Computed values

Q: What does HSE06 with spin–orbit coupling give for AlAs0.0625P0.1875Sb0.75/ZnTe on GaSb(110)?
A: The barrier height for holes going from AlAs<sub>0.0625</sub>P<sub>0.1875</sub>Sb<sub>0.75</sub> to ZnTe is 0.316 eV, the calculated E<sub>g</sub>(AlAs<sub>0.0625</sub>P<sub>0.1875</sub>Sb<sub>0.75</sub>) is 1.370 eV and the calculated E<sub>g</sub>(ZnTe) is 1.953 eV.

Q: What does a dielectric-dependent hybrid with spin–orbit coupling give for the SrHf<sub>0.25</sub>Sn<sub>0.75</sub>O<sub>3</sub>/BaTiO<sub>3</sub> interface (substrate: BaTiO<sub>3</sub>(001))?
A: The barrier height for holes going from SrHf<sub>0.25</sub>Sn<sub>0.75</sub>O<sub>3</sub> to BaTiO<sub>3</sub> is -0.959 eV, the calculated E<sub>g</sub>(SrHf<sub>0.25</sub>Sn<sub>0.75</sub>O<sub>3</sub>) is 5.518 eV and the calculated E<sub>g</sub>(BaTiO<sub>3</sub>) is 3.187 eV.

Task: estimate the a dielectric-dependent hybrid with spin–orbit coupling result for the KNbO<sub>3</sub>/LaGa<sub>0.25</sub>Sc<sub>0.75</sub>O<sub>3</sub> interface (substrate: SrTiO<sub>3</sub>(001)).
Answer: barrier height for holes going from KNbO<sub>3</sub> to LaGa<sub>0.25</sub>Sc<sub>0.75</sub>O<sub>3</sub> -0.077 eV, calculated E<sub>g</sub>(KNbO<sub>3</sub>) 2.983 eV and calculated E<sub>g</sub>(LaGa<sub>0.25</sub>Sc<sub>0.75</sub>O<sub>3</sub>) 6.405 eV

Q: What does a dielectric-dependent hybrid with spin–orbit coupling give for the SrHf<sub>0.25</sub>Sn<sub>0.75</sub>O<sub>3</sub>/La<sub>0.5</sub>Y<sub>0.5</sub>ScO<sub>3</sub> interface (substrate: NdScO<sub>3</sub>(001))?
A: The barrier height for holes going from SrHf<sub>0.25</sub>Sn<sub>0.75</sub>O<sub>3</sub> to La<sub>0.5</sub>Y<sub>0.5</sub>ScO<sub>3</sub> is -0.673 eV, the calculated E<sub>g</sub>(SrHf<sub>0.25</sub>Sn<sub>0.75</sub>O<sub>3</sub>) is 5.420 eV and the calculated E<sub>g</sub>(La<sub>0.5</sub>Y<sub>0.5</sub>ScO<sub>3</sub>) is 6.266 eV.

Task: estimate the a dielectric-dependent hybrid with spin–orbit coupling result for the β-AlIn<sub>0.5</sub>Ga<sub>0.5</sub>O<sub>3</sub>/β-Ga<sub>2</sub>O<sub>3</sub> interface (substrate: β-AlIn<sub>0.5</sub>Ga<sub>0.5</sub>O<sub>3</sub>(010)) (remark: this method failed a lab check: barrier for holes).
Answer: barrier height for holes going from β-AlIn<sub>0.5</sub>Ga<sub>0.5</sub>O<sub>3</sub> to β-Ga<sub>2</sub>O<sub>3</sub> -0.080 eV

Q: What does a dielectric-dependent hybrid with spin–orbit coupling give for the β-Al<sub>0.5</sub>In<sub>0.25</sub>Ga<sub>1.25</sub>O<sub>3</sub>/β-(In<sub>0.125</sub>Ga<sub>0.875</sub>)<sub>2</sub>O<sub>3</sub> interface (substrate: β-Ga<sub>2</sub>O<sub>3</sub>(001)) (remark: this method failed a lab check: barrier for holes)?
A: The barrier height for holes going from β-Al0.5In0.25Ga1.25O3 to β-(In0.125Ga0.875)2O3 is 0.027 eV.

Q: What does a dielectric-dependent hybrid with spin–orbit coupling give for the Sr<sub>0.5</sub>Pb<sub>0.5</sub>Zr<sub>0.5</sub>Hf<sub>0.5</sub>O<sub>3</sub>/CaZr<sub>0.75</sub>Sn<sub>0.25</sub>O<sub>3</sub> interface (substrate: Sr<sub>0.5</sub>Pb<sub>0.5</sub>Zr<sub>0.5</sub>Hf<sub>0.5</sub>O<sub>3</sub>(001))?
A: The barrier height for holes going from Sr<sub>0.5</sub>Pb<sub>0.5</sub>Zr<sub>0.5</sub>Hf<sub>0.5</sub>O<sub>3</sub> to CaZr<sub>0.75</sub>Sn<sub>0.25</sub>O<sub>3</sub> is 1.248 eV, the calculated E<sub>g</sub>(Sr<sub>0.5</sub>Pb<sub>0.5</sub>Zr<sub>0.5</sub>Hf<sub>0.5</sub>O<sub>3</sub>) is 4.353 eV and the calculated E<sub>g</sub>(CaZr<sub>0.75</sub>Sn<sub>0.25</sub>O<sub>3</sub>) is 6.159 eV.

Q: What does a dielectric-dependent hybrid with spin–orbit coupling give for the CaZrO<sub>3</sub>/Ba<sub>0.5</sub>Sr<sub>0.5</sub>Sn<sub>0.75</sub>Ge<sub>0.25</sub>O<sub>3</sub> interface (substrate: CaZrO<sub>3</sub>(001))?
A: The barrier height for holes going from CaZrO<sub>3</sub> to Ba<sub>0.5</sub>Sr<sub>0.5</sub>Sn<sub>0.75</sub>Ge<sub>0.25</sub>O<sub>3</sub> is 0.054 eV, the calculated E<sub>g</sub>(CaZrO<sub>3</sub>) is 6.155 eV and the calculated E<sub>g</sub>(Ba<sub>0.5</sub>Sr<sub>0.5</sub>Sn<sub>0.75</sub>Ge<sub>0.25</sub>O<sub>3</sub>) is 3.276 eV.

Q: What does HSE06 with spin–orbit coupling give for the ZnMgSe (Zn content 93.75%)/Ge interface (substrate: Ge(110))?
A: The barrier height for holes going from Zn<sub>0.9375</sub>Mg<sub>0.0625</sub>Se to Ge is -1.612 eV, the calculated E<sub>g</sub>(Zn<sub>0.9375</sub>Mg<sub>0.0625</sub>Se) is 2.373 eV and the calculated E<sub>g</sub>(Ge) is 0.716 eV.

Q: What does a dielectric-dependent hybrid with spin–orbit coupling give for the CaHfO<sub>3</sub>/LaGa<sub>0.75</sub>In<sub>0.25</sub>O<sub>3</sub> interface (substrate: SrTiO<sub>3</sub>(001))?
A: The barrier height for holes going from CaHfO<sub>3</sub> to LaGa<sub>0.75</sub>In<sub>0.25</sub>O<sub>3</sub> is -0.413 eV, the calculated E<sub>g</sub>(CaHfO<sub>3</sub>) is 6.712 eV and the calculated E<sub>g</sub>(LaGa<sub>0.75</sub>In<sub>0.25</sub>O<sub>3</sub>) is 5.604 eV.

Q: What does a dielectric-dependent hybrid with spin–orbit coupling give for the Sr<sub>0.5</sub>Pb<sub>0.5</sub>ZrO<sub>3</sub>/SrSnO<sub>3</sub> interface (substrate: SrSnO<sub>3</sub>(001))?
A: The barrier height for holes going from Sr<sub>0.5</sub>Pb<sub>0.5</sub>ZrO<sub>3</sub> to SrSnO<sub>3</sub> is 1.504 eV, the calculated E<sub>g</sub>(Sr<sub>0.5</sub>Pb<sub>0.5</sub>ZrO<sub>3</sub>) is 4.153 eV and the calculated E<sub>g</sub>(SrSnO<sub>3</sub>) is 4.281 eV.

Q: What does a dielectric-dependent hybrid with spin–orbit coupling give for the NaTa<sub>0.25</sub>Nb<sub>0.75</sub>O<sub>3</sub>/SrTiO<sub>3</sub> interface (substrate: NdGaO<sub>3</sub>(001))?
A: The barrier height for holes going from NaTa<sub>0.25</sub>Nb<sub>0.75</sub>O<sub>3</sub> to SrTiO<sub>3</sub> is -0.436 eV, the calculated E<sub>g</sub>(NaTa<sub>0.25</sub>Nb<sub>0.75</sub>O<sub>3</sub>) is 3.701 eV and the calculated E<sub>g</sub>(SrTiO<sub>3</sub>) is 3.520 eV.

Q: What does a dielectric-dependent hybrid with spin–orbit coupling give for the β-(Al0.625Ga0.375)2O3/β-(Al0.375Ga0.625)2O3 interface (substrate: β-(Al0.625Ga0.375)2O3(−201)) (remark: this method failed a lab check: barrier for holes)?
A: The barrier height for holes going from β-(Al0.625Ga0.375)2O3 to β-(Al0.375Ga0.625)2O3 is -0.161 eV.

Task: estimate the a dielectric-dependent hybrid with spin–orbit coupling result for the KNbO<sub>3</sub>/KTaO<sub>3</sub> interface (substrate: KNbO<sub>3</sub>(001)).
Answer: barrier height for holes going from KNbO<sub>3</sub> to KTaO<sub>3</sub> 0.205 eV, calculated E<sub>g</sub>(KNbO<sub>3</sub>) 2.889 eV and calculated E<sub>g</sub>(KTaO<sub>3</sub>) 3.755 eV

Q: What does a dielectric-dependent hybrid with spin–orbit coupling give for the LaGaO<sub>3</sub>/KNbO<sub>3</sub> interface (substrate: SrTiO<sub>3</sub>(001))?
A: The barrier height for holes going from LaGaO<sub>3</sub> to KNbO<sub>3</sub> is -0.061 eV, the calculated E<sub>g</sub>(LaGaO<sub>3</sub>) is 5.777 eV and the calculated E<sub>g</sub>(KNbO<sub>3</sub>) is 2.983 eV.

Q: What does a dielectric-dependent hybrid with spin–orbit coupling give for the PbZrO<sub>3</sub>/PbZr<sub>0.25</sub>Sn<sub>0.75</sub>O<sub>3</sub> interface (substrate: PrScO<sub>3</sub>(001))?
A: The barrier height for holes going from PbZrO<sub>3</sub> to PbZr<sub>0.25</sub>Sn<sub>0.75</sub>O<sub>3</sub> is 0.386 eV, the calculated E<sub>g</sub>(PbZrO<sub>3</sub>) is 3.365 eV and the calculated E<sub>g</sub>(PbZr<sub>0.25</sub>Sn<sub>0.75</sub>O<sub>3</sub>) is 3.399 eV.